{"compound": "K1 O8 P2 Sb1", "space_group": "R-3", "method": "r2SCAN+rVV10", "net magnetization [μ_B/atom]": 0.00}
{"compound": "Cs1 In1 Te2", "space_group": "I-4m2", "method": "r2SCAN+rVV10, averaged at 300 K", "⟨mh*⟩ [m_e]": 1.02}
{"compound": "Ag1 As1 Si1 Te1", "space_group": "Pca21", "method": "r2SCAN", "formation energy from the elements [eV atom⁻¹]": -0.07}
{"compound": "YTe", "space_group": "P-6m2", "method": "r2SCAN+rVV10", "net magnetization [μ_B/atom]": 0.42}
{"compound": "As1 H1 Mg1", "space_group": "Ama2", "method": "r2SCAN", "formation energy from the elements [eV atom⁻¹]": -0.37}
{"compound": "Ga1 In1 S1 Se1", "space_group": "P-3m1", "method": "r2SCAN with independent particles and rev-vdW-DF2's gap, where absorption reaches 1 per μm", "optical absorption edge taken at α = 1 μm⁻¹ [eV]": 1.16}
{"compound": "Sc3Re2Ga3", "space_group": "P63/mcm", "method": "PBE", "theoretical density [g cm⁻³]": 8.52, "signed distance to the hull of all other phases (positive above) [meV/atom]": 98, "crystal binding energy relative to isolated atoms [eV atom⁻¹]": 4.90, "N(EF) [per eV per atom]": 0.58}
{"compound": "Be1 O4 S1", "space_group": "P-43n", "method": "HSE06, on the structure from r2SCAN+rVV10, of the electrons alone, at long wavelengths", "refractive index from the HSE06 hybrid functional": 1.427, "birefringence Δn calculated with HSE06": 0.000}